First-principles data

| formula | symmetry | case | functional | remark | result |
|---|---|---|---|---|---|
| Cu3Se2 | P-421m | - | GGA-PBEsol | - | average DOS within approximately ±0.2 eV of the Fermi level 0.813 states/eV per atom |
| (11-20)-oriented trigonal TaVC surface | No. 156 | 4.5 Å thick layer | GGA-PBE | - | average DOS within approximately ±0.2 eV of the Fermi level 0.908 states/eV per atom |
| Hf3TaS3Se5 | Pm | sheet, 2 layers | vdW-DF-cx | - | average DOS within approximately ±0.2 eV of the Fermi level 0.287 states/eV per atom |
| (10-10)-oriented trigonal CrMnSe2 surface | No. 164 | 6.6 Å thick layer | GGA-PBE | not the ground state | average DOS within approximately ±0.2 eV of the Fermi level 0.594 states/eV per atom; spin polarization near the Fermi level -2.31 %; maximum atom-resolved spin moment 3.979 Bohr magnetons |
| (001)-oriented monoclinic FeCrSi2 surface | No. 4 | 9.0 Å thick layer | GGA-PBEsol | - | average DOS within approximately ±0.2 eV of the Fermi level 0.895 states/eV per atom; spin polarization near the Fermi level 3.60 %; maximum atom-resolved spin moment 1.716 Bohr magnetons |
| (11-20)-oriented rhombohedral HgCd surface | No. 166 | 3.5 Å thick layer | GGA-PBEsol | - | average DOS within approximately ±0.2 eV of the Fermi level 0.454 states/eV per atom |
| rutile MoO2 | P42/mnm | (100) surface, 11.7 Å film | GGA-PBE | - | average DOS within approximately ±0.2 eV of the Fermi level 0.384 states/eV per atom; spin polarization near the Fermi level 29.41 %; maximum atom-resolved spin moment 1.832 Bohr magnetons |
| (11-20)-oriented trigonal HfTaNb2N4 surface | No. 156 | 4.5 Å thick layer | r²SCAN | - | average DOS within approximately ±0.2 eV of the Fermi level 0.629 states/eV per atom |
| tetragonal KNi2Se2 | No. 139 | - | GGA-PBEsol | - | average DOS within approximately ±0.2 eV of the Fermi level 1.085 states/eV per atom |
| PdNiSi2 | P21 | (100) surface, 13.5 Å film | GGA-PBEsol | - | average DOS within approximately ±0.2 eV of the Fermi level 0.393 states/eV per atom |
| hexagonal LaRu3SiSb | No. 187 | - | optB88-vdW | - | average DOS within approximately ±0.2 eV of the Fermi level 0.805 states/eV per atom |
| (11-20)-oriented hexagonal YTe surface | No. 194 | 8.5 Å thick layer | GGA-PBE | - | average DOS within approximately ±0.2 eV of the Fermi level 0.710 states/eV per atom |